First-principles data

| Formula | Space group | System | Functional | Remark | Result |
|---|---|---|---|---|---|
| TaFe3Ba3Si2O14 | P321, No. 150 | at 600 K | r2SCAN+U | - | 50% quantile of the κL-weighted phonon frequency distribution for a 100 nm grain size 48 1/cm; 90% quantile of the κL-weighted phonon frequency distribution for a 100 nm grain size 310 1/cm |
| Ca2SrSbN | P4/mmm, No. 123 | - | r2SCAN + SOC | The undoped crystal's own electrons and holes change the coefficient by 10 μV/K or more up to 10¹⁸ per cm³ at 600 K and up to 10¹⁹ at 900 K, and the second set's often at heavier doping and lower temperature too. Those values hang on the gap, and on giving electrons and holes the same relaxation time. r2SCAN usually makes a gap too narrow. HSE06 gives these bands a gap of 0.87 eV | undoped conductivity σ along lattice vector a divided by scattering time τ at 300 K 3.5e-05 ×10¹⁸ per Ω m s; undoped conductivity σ along lattice vector a divided by scattering time τ at 600 K 0.017 ×10¹⁸ per Ω m s; undoped conductivity σ along lattice vector a divided by scattering time τ at 900 K 0.18 ×10¹⁸ per Ω m s; intrinsic σ/τ along c at 300 K 8.7e-05 ×10¹⁸ per Ω m s; intrinsic σ/τ along c at 600 K 0.034 ×10¹⁸ per Ω m s; intrinsic σ/τ along c at 900 K 0.32 ×10¹⁸ per Ω m s |
| delta-strontium metasilicate | - | - | DFT (r2SCAN) | - | highest polar LO phonon frequency 1085 1/cm |
| CaSr3Se4 | Cmmm, No. 65 | - | r2SCAN+rVV10 | - | percentage change in lattice constant a for a volume change of 1% 0.33; axial strain εb (%) at a volume strain of 1% 0.34; percent change in lattice parameter c per 1% change in volume 0.33 |
| Cs2S (cesium sulfide) | Pnma, No. 62 | - | r2SCAN+rVV10 | - | per-axis rms displacement of Cs atoms from equilibrium at 0 K 0.052 Å; per-axis rms displacement of S atoms from equilibrium at 0 K 0.067 Å |
| W2MnB2 | P4/mbm | - | DFT-PBEsol | - | ρ(300 K) 26.0 micro-ohm cm |
| Co5Sr6O15 | C2, No. 5 | at 300 K | r2SCAN+U | - | median vg of heat-carrying phonons along the direction of lowest κ 1.9 km/s; median relaxation time τ of the heat carriers in the most thermally resistive direction 3.7 ps |
| CaSr2Ba3Te6 | C2/m, No. 12 | - | hybrid DFT (HSE06) | - | ε_inf 5.42; index of refraction 2.33; double refraction 0.009; normal-incidence reflectance below the band gap 0.159; high-frequency polarizability α∞ 66.8 Å³ per formula unit |
| NdRbTe4 | P4/nbm, No. 125 | - | r2SCAN+rVV10 | - | highest phonon frequency ω_max 180 1/cm; first moment of the normalized phonon density of states 92 1/cm; Debye temperature from the mean lattice vibrational frequency 177 K; largest frequency gap in the phonon band structure 25 1/cm; ZPVE 17.1 meV per atom; specific heat at constant volume at 298 K 0.198 J/(g K) |
| Sc2GeS4 | Pnma | - | DFT (r2SCAN) | - | energy above the hull (EAH) 78 meV per atom; crystal binding energy relative to isolated atoms 4.97 eV per atom; mass density 3.25 g/cm³ |
| MgCu2SiTeSe3 | Cm, No. 8 | - | DFT (r2SCAN) | - | Fröhlich α (electrons) 0.223; Eb (electron polaron) 7.8 meV; polaron effective mass m*p (electron) 0.17 m0; hole–LO-phonon Fröhlich coupling αh 0.458; binding energy E_pol of a hole polaron 16 meV; mean energy of the longitudinal polar phonons 35 meV |
| W2CuYO8 | P-1, No. 2 | conduction-band electrons | r2SCAN + SOC | The undoped crystal's own electrons and holes change the coefficient by 10 μV/K or more up to 10¹⁸ per cm³ at 900 K, and the second set's often at heavier doping and lower temperature too. Those values hang on the gap, and on giving electrons and holes the same relaxation time. r2SCAN usually makes a gap too narrow. HSE06 gives these bands a gap of 2.35 eV | thermopower at 900 K for a doping level of 1e+18 cm⁻³ -714 μV/K; thermopower at 900 K for a doping level of 1e+19 cm⁻³ -552 μV/K; thermopower at 900 K for a doping level of 1e+20 cm⁻³ -355 μV/K; thermopower at 900 K for a doping level of 1e+21 cm⁻³ -162 μV/K |